Calculated properties

According to r2SCAN, TiSn₂SiO₈ (P3m1) (remark: doubtful: it includes the strain energy of another functional's geometry) has a mixing enthalpy with respect to P3m1 TiSi₃O₈ and P3m1 TiSn₃O₈ of 11.04 meV per atom.